Y2Ni2B2CN (P4mm) was studied in DFT (r2SCAN), where its interband ε_2 at 3 eV equals 8.6 and its interband ε_2 at 5 eV equals 4.9. Sc2Ni3Si4 (Cmce) was studied in DFT (r2SCAN), where its interband ε_2 at 3 eV equals 14 and its interband ε_2 at 5 eV equals 11. KZr2Se6 (Immm) was studied in r²SCAN+rVV10, where its interband ε_2 at 3 eV equals 4.1 and its interband ε_2 at 5 eV equals 8.8. Within DFT (r2SCAN), Ti2Ge3 (Cmce) is found to have an interband ε_2 at 3 eV of 18 and an interband ε_2 at 5 eV of 15. Within DFT (r2SCAN), ScRh6GeP3 (P-6) is found to have an interband ε_2 at 3 eV of 15 and an interband ε_2 at 5 eV of 9.6. Within DFT (r2SCAN), BaPtZn (Pnma) is found to have an interband ε_2 at 3 eV of 11 and an interband ε_2 at 5 eV of 4.2. Within DFT (r2SCAN), La8PdSn2 (C2/m) is found to have an interband ε_2 at 0.5 eV of 77, an interband ε_2 at 0.75 eV of 55, an interband ε_2 at 1 eV of 42, an interband ε_2 at 1.25 eV of 33, an interband ε_2 at 1.5 eV of 26 and an interband ε_2 at 2 eV of 19. Within DFT (r2SCAN), Ba5Pd2Zn5 (C2/m) is found to have an interband ε_2 at 0.5 eV of 56, an interband ε_2 at 0.75 eV of 43, an interband ε_2 at 1 eV of 31, an interband ε_2 at 1.25 eV of 23, an interband ε_2 at 1.5 eV of 19 and an interband ε_2 at 2 eV of 9.2. Sc6C2NS2 (C2/m) was studied in DFT (r2SCAN), where its interband ε_2 at 0.5 eV equals 22, its interband ε_2 at 0.75 eV equals 16, its interband ε_2 at 1 eV equals 8.9, its interband ε_2 at 1.25 eV equals 4.6, its interband ε_2 at 1.5 eV equals 3.6 and its interband ε_2 at 2 eV equals 7.7. Ba2SrAu2 (P4/mbm) was studied in DFT (r2SCAN), where its interband ε_2 at 3 eV equals 1.6 and its interband ε_2 at 5 eV equals 6.1. WRu4Ga3 (R-3m) was studied in DFT (r2SCAN), where its interband ε_2 at 3 eV equals 29 and its interband ε_2 at 5 eV equals 8.8. Within DFT (r2SCAN), Zr5CAs3 (P63/mcm) is found to have an interband ε_2 at 0.5 eV of 67, an interband ε_2 at 0.75 eV of 38, an interband ε_2 at 1 eV of 37, an interband ε_2 at 1.25 eV of 29, an interband ε_2 at 1.5 eV of 28 and an interband ε_2 at 2 eV of 21.